Computed values

InGaZnO4 (amorphous), Zn atom (bonded to 4 O; 3.40 Å from the defect) at an O vacancy holding one H (charge +1; as H on metal; the missing O was bonded to 1 In and 2 Zn; nearest metals Zn at 2.0 Å, In at 2.1 Å, Zn at 2.3 Å, Ga at 2.8 Å and Ga at 3.0 Å)
functional: r2SCAN meta-GGA
remark: not checked against measurements; a learned potential made the glass; without the cell's charged background, about 0.2 eV higher per unit of positive charge; with the core hole its sign may differ
initial-state contribution to the Zn 1s binding energy shift from the average over Zn atoms in the defect-free film: 0.18 eV
initial-state Zn 1s core-level binding energy shift relative to the same atom in the defect-free structure: 0.07 eV